Simulation summary

We ran transition-state theory on PBE0-D3(BJ) on the gas-phase reaction V(NEt2)4 → VH(NEt2)3 + EtN=CHMe (remark: not checked against measurements) and found that its decadic logarithm of k∞ in s⁻¹ at a temperature of 200 °C is -10.5, its decadic logarithm of k∞ in s⁻¹ at a temperature of 300 °C is -6.4 and its decadic logarithm of k∞ in s⁻¹ at a temperature of 400 °C is -3.5. We ran transition-state theory on ωB97M(2)//PBE0-D3(BJ) on the gas-phase reaction SnH3F → SnH2 + HF (remark: not checked against measurements) and found that its decadic logarithm of k∞ in s⁻¹ at a temperature of 200 °C is -10.4, its decadic logarithm of k∞ in s⁻¹ at a temperature of 300 °C is -6.1 and its decadic logarithm of k∞ in s⁻¹ at a temperature of 400 °C is -3.1. We ran transition-state theory on CCSD(T)//PBE0-D3(BJ) on the gas-phase reaction InCl2(O2CH) → InHCl2 + CO2 (remark: not checked against measurements) and found that its decadic logarithm of k∞ in s⁻¹ at a temperature of 200 °C is -4.8, its decadic logarithm of k∞ in s⁻¹ at a temperature of 300 °C is -1.6 and its decadic logarithm of k∞ in s⁻¹ at a temperature of 400 °C is 0.7. When the gas-phase reaction BH2(NH2) → BH + NH3 is calculated with transition-state theory on ωB97M-V//PBE0-D3(BJ) (remark: not checked against measurements; the saddle lies below the separated products; the program warned about an electronic state), the decadic logarithm of k∞ in s⁻¹ at a temperature of 200 °C is -37.1, the decadic logarithm of k∞ in s⁻¹ at a temperature of 300 °C is -27.6 and the decadic logarithm of k∞ in s⁻¹ at a temperature of 400 °C is -21.4. When the gas-phase reaction TaCl4(NHiPr) → TaCl4(NH2) + propene is calculated with transition-state theory on ωB97M(2)//PBE0-D3(BJ) (remark: not checked against measurements), the decadic logarithm of k∞ in s⁻¹ at a temperature of 200 °C is -11.7, the decadic logarithm of k∞ in s⁻¹ at a temperature of 300 °C is -7.2 and the decadic logarithm of k∞ in s⁻¹ at a temperature of 400 °C is -4.0. We ran transition-state theory on ωB97M(2)//PBE0-D3(BJ) on the gas-phase reaction GeH3(NH2) → GeH2 + NH3 (remark: not checked against measurements) and found that its decadic logarithm of k∞ in s⁻¹ at a temperature of 200 °C is -13.9, its decadic logarithm of k∞ in s⁻¹ at a temperature of 300 °C is -9.1 and its decadic logarithm of k∞ in s⁻¹ at a temperature of 400 °C is -5.7. We ran transition-state theory on CCSD(T)//PBE0-D3(BJ) on the gas-phase reaction Te(NHMe)2 → TeH(NHMe) + HN=CH2 (remark: not checked against measurements) and found that its decadic logarithm of k∞ in s⁻¹ at a temperature of 200 °C is -8.4, its decadic logarithm of k∞ in s⁻¹ at a temperature of 300 °C is -4.6 and its decadic logarithm of k∞ in s⁻¹ at a temperature of 400 °C is -1.9. We ran transition-state theory on CCSD(T)//PBE0-D3(BJ) on the gas-phase reaction SiCl3(NEtMe) → SiHCl3 + MeN=CHMe (remark: not checked against measurements) and found that its decadic logarithm of k∞ in s⁻¹ at a temperature of 200 °C is -19.5, its decadic logarithm of k∞ in s⁻¹ at a temperature of 300 °C is -13.8 and its decadic logarithm of k∞ in s⁻¹ at a temperature of 400 °C is -9.8. We ran transition-state theory on CCSD(T)//PBE0-D3(BJ) on the gas-phase reaction NbO(OtBu)3 → NbO(OH)(OtBu)2 + Me2C=CH2 (remark: not checked against measurements) and found that its decadic logarithm of k∞ in s⁻¹ at a temperature of 200 °C is -10.8, its decadic logarithm of k∞ in s⁻¹ at a temperature of 300 °C is -6.4 and its decadic logarithm of k∞ in s⁻¹ at a temperature of 400 °C is -3.2. When the gas-phase reaction ZrCl3(NHiPr) → ZrCl3(NH2) + propene is calculated with transition-state theory on PBE0-D3(BJ) (remark: not checked against measurements), the decadic logarithm of k∞ in s⁻¹ at a temperature of 200 °C is -17.1, the decadic logarithm of k∞ in s⁻¹ at a temperature of 300 °C is -11.6 and the decadic logarithm of k∞ in s⁻¹ at a temperature of 400 °C is -7.8. When the gas-phase reaction TaF4(NEt2) → TaHF4 + EtN=CHMe is calculated with transition-state theory on CCSD(T)//PBE0-D3(BJ) (remark: not checked against measurements; the saddle lies below the separated products), the decadic logarithm of k∞ in s⁻¹ at a temperature of 200 °C is -6.2, the decadic logarithm of k∞ in s⁻¹ at a temperature of 300 °C is -2.7 and the decadic logarithm of k∞ in s⁻¹ at a temperature of 400 °C is -0.3. We ran transition-state theory on ωB97M-V//PBE0-D3(BJ) on the gas-phase reaction GeCl3(OiPr) → GeHCl3 + Me2CO (remark: not checked against measurements) and found that its decadic logarithm of k∞ in s⁻¹ at a temperature of 200 °C is -14.9, its decadic logarithm of k∞ in s⁻¹ at a temperature of 300 °C is -10.0 and its decadic logarithm of k∞ in s⁻¹ at a temperature of 400 °C is -6.5. When the gas-phase reaction Sc(OtBu)3 → Sc(OH)(OtBu)2 + Me2C=CH2 is calculated with transition-state theory on ωB97M(2)//PBE0-D3(BJ) (remark: not checked against measurements), the decadic logarithm of k∞ in s⁻¹ at a temperature of 200 °C is -17.5, the decadic logarithm of k∞ in s⁻¹ at a temperature of 300 °C is -12.2 and the decadic logarithm of k∞ in s⁻¹ at a temperature of 400 °C is -8.5. When the gas-phase reaction AlH2(NEtMe) → AlH + HNEtMe is calculated with transition-state theory on PBE0-D3(BJ) (remark: not checked against measurements), the decadic logarithm of k∞ in s⁻¹ at a temperature of 200 °C is -16.3, the decadic logarithm of k∞ in s⁻¹ at a temperature of 300 °C is -11.2 and the decadic logarithm of k∞ in s⁻¹ at a temperature of 400 °C is -7.6. We ran transition-state theory on CCSD(T)//PBE0-D3(BJ) on the gas-phase reaction AlCl2(OtBu) → AlCl2(OH) + Me2C=CH2 (remark: not checked against measurements) and found that its decadic logarithm of k∞ in s⁻¹ at a temperature of 200 °C is -13.2, its decadic logarithm of k∞ in s⁻¹ at a temperature of 300 °C is -8.4 and its decadic logarithm of k∞ in s⁻¹ at a temperature of 400 °C is -5.1. When the gas-phase reaction SiH3(vinyl) → SiH4 + C2H2 is calculated with transition-state theory on ωB97M(2)//PBE0-D3(BJ) (remark: not checked against measurements), the decadic logarithm of k∞ in s⁻¹ at a temperature of 200 °C is -30.0, the decadic logarithm of k∞ in s⁻¹ at a temperature of 300 °C is -22.3 and the decadic logarithm of k∞ in s⁻¹ at a temperature of 400 °C is -16.9. When the gas-phase reaction HfCp2(NMe2)2 → HfCp2H(NMe2) + MeN=CH2 is calculated with transition-state theory on ωB97M(2)//PBE0-D3(BJ) (remark: not checked against measurements), the decadic logarithm of k∞ in s⁻¹ at a temperature of 200 °C is -11.3, the decadic logarithm of k∞ in s⁻¹ at a temperature of 300 °C is -7.0 and the decadic logarithm of k∞ in s⁻¹ at a temperature of 400 °C is -4.1. When the gas-phase reaction BMe2(OMe) → BHMe2 + HCHO is calculated with transition-state theory on ωB97M(2)//PBE0-D3(BJ) (remark: not checked against measurements), the decadic logarithm of k∞ in s⁻¹ at a temperature of 200 °C is -14.7, the decadic logarithm of k∞ in s⁻¹ at a temperature of 300 °C is -9.8 and the decadic logarithm of k∞ in s⁻¹ at a temperature of 400 °C is -6.3. We ran transition-state theory on ωB97M-V//PBE0-D3(BJ) on the gas-phase reaction ZnH(OtBu) → ZnH(OH) + Me2C=CH2 (remark: not checked against measurements) and found that its decadic logarithm of k∞ in s⁻¹ at a temperature of 200 °C is -14.1, its decadic logarithm of k∞ in s⁻¹ at a temperature of 300 °C is -9.1 and its decadic logarithm of k∞ in s⁻¹ at a temperature of 400 °C is -5.7. When the gas-phase reaction AlMe2(NMe2) → AlHMe2 + MeN=CH2 is calculated with transition-state theory on PBE0-D3(BJ) (remark: not checked against measurements; the saddle lies below the separated products), the decadic logarithm of k∞ in s⁻¹ at a temperature of 200 °C is -4.5, the decadic logarithm of k∞ in s⁻¹ at a temperature of 300 °C is -1.4 and the decadic logarithm of k∞ in s⁻¹ at a temperature of 400 °C is 0.9. When the gas-phase reaction PH2(OtBu) → PH + tBuOH is calculated with transition-state theory on CCSD(T)//PBE0-D3(BJ) (remark: not checked against measurements; the products need a change of spin), the decadic logarithm of k∞ in s⁻¹ at a temperature of 200 °C is -15.1, the decadic logarithm of k∞ in s⁻¹ at a temperature of 300 °C is -10.0 and the decadic logarithm of k∞ in s⁻¹ at a temperature of 400 °C is -6.4. We ran transition-state theory on CCSD(T)//PBE0-D3(BJ) on the gas-phase reaction Mg(vinyl)2 → MgH(vinyl) + C2H2 (remark: not checked against measurements) and found that its decadic logarithm of k∞ in s⁻¹ at a temperature of 200 °C is -8.8, its decadic logarithm of k∞ in s⁻¹ at a temperature of 300 °C is -4.9 and its decadic logarithm of k∞ in s⁻¹ at a temperature of 400 °C is -2.2. When the gas-phase reaction Ge(NEtMe)4 → Ge(NHMe)(NEtMe)3 + C2H4 is calculated with transition-state theory on r²SCAN-D4//PBE0-D3(BJ) (remark: not checked against measurements), the decadic logarithm of k∞ in s⁻¹ at a temperature of 200 °C is -15.6, the decadic logarithm of k∞ in s⁻¹ at a temperature of 300 °C is -10.4 and the decadic logarithm of k∞ in s⁻¹ at a temperature of 400 °C is -6.8. We ran transition-state theory on r²SCAN-D4//PBE0-D3(BJ) on the gas-phase reaction V(NEtMe)4 → V(NHMe)(NEtMe)3 + C2H4 (remark: not checked against measurements) and found that its decadic logarithm of k∞ in s⁻¹ at a temperature of 200 °C is -15.2, its decadic logarithm of k∞ in s⁻¹ at a temperature of 300 °C is -10.2 and its decadic logarithm of k∞ in s⁻¹ at a temperature of 400 °C is -6.7.